When high-temperature barium metasilicate (ion: Ag, by: interstitial, directions: 1) is calculated with r2SCAN (on a learned potential's structures, which DFT didn't relax again where its forces were small, with any size correction from that potential's own relaxations), the interstitial Ag migration barrier along the lowest-energy path is 0.67 eV.